DFT results

We ran PBEsol+DMFT on Sr4MoWO8 (space group Cmmm, orthorhombic) and found that its largest paramagnetic-state d-shell local moment at long times is 1.746 μB, its largest instantaneous d-shell magnetic moment is 2.272 μB and its quasiparticle mass enhancement factor m*/m_b is 2.706.

We ran PBEsol+DMFT on Al substituting for Zn (site 1 of 2) in CrZn6 (space group I4/mmm) (1 in 24) and found that its largest paramagnetic-state d-shell local moment at long times is 0.888 μB and its largest instantaneous d-shell magnetic moment is 2.190 μB.